Task: estimate the RPBE ΔSCF on r2SCAN+rVV10 geometries result for a surface Cu atom (bonded to 9 Cu, and to C of the adsorbate; 0.1 Å above the adsorbate-free surface's top heavy atom; Cu-Cu 2.52 to 2.56 Å, Cu-adsorbate C 1.84 Å) beside reacted Cr(CO)6 (split into C5CrO5 (on Cu) and CO (on Cu)) on pristine copper (111) substrate (surface concentration Γ = 1.14 nm⁻²) (remark: its lab check passed, but had no case like this; other products may be lower).
Answer: core-level Cu 2p3/2 binding energy (from the Fermi level, calibrated to one measured line) 933.44 eV and core-level Cu 2p3/2 binding-energy shift (relative to the substrate's own line) 0.63 eV